Simulation summary

crystal, symmetry, case, theory, remark, result
Ba5O15Ta4, "P-3m1, no. 164", "K atom occupying a Ba lattice site, Wyckoff position 1a (0, 0, 0)", r²SCAN with HSE06 band edges, further charges may be stable, "ZPL (e⁻ capture at q = 0) 3.69 eV; lattice reorganization energy λ (e⁻ capture, initial q = 0) 1.32 eV; average phonon energy ⟨ħω⟩ for electron trapping at a defect of charge 0 48 meV; lower bound to the Huang-Rhys S factor for electron capture at a centre in charge state 0 27.5; classical electron capture barrier for charge state 0 1.07 eV; free-to-bound emission peak (radiative electron capture, initial q = 0) 2.37 eV"
GeSeS, P21/c, Dy on Ge's site, r²SCAN+rVV10 with HSE06 band edges, -, "ZPL (e⁻ capture at q = 0) 1.73 eV; lattice reorganization energy λ (e⁻ capture, initial q = 0) 0.81 eV; average phonon energy ⟨ħω⟩ for electron trapping at a defect of charge 0 19 meV; lower bound to the Huang-Rhys S factor for electron capture at a centre in charge state 0 41.7; classical electron capture barrier for charge state 0 0.26 eV; free-to-bound emission peak (radiative electron capture, initial q = 0) 0.92 eV"
CaCuSe2TeY, "Cmcm, no. 63", vacant Se site, r²SCAN+rVV10 with HSE06 band edges, further charges may be stable, "ZPL (e⁻ capture at q = +1) 0.91 eV; lattice reorganization energy λ (e⁻ capture, initial q = +1) 0.65 eV; average phonon energy ⟨ħω⟩ for electron trapping at a defect of charge +1 15 meV; lower bound to the Huang-Rhys S factor for electron capture at a centre in charge state +1 44.4; classical electron capture barrier for charge state +1 0.03 eV"
HMgN, "P6/m, no. 175", Mg self-interstitial, r²SCAN with HSE06 band edges, -, "ZPL energy for hole capture by the +1 charge state 2.03 eV; lattice relaxation energy for hole capture by the +1 charge state 1.60 eV; average phonon energy for hole capture in charge state +1 41 meV; S (Huang–Rhys, lower bound) for h⁺ capture at q = +1 39.2; classical hole capture barrier (q = +1) 0.03 eV"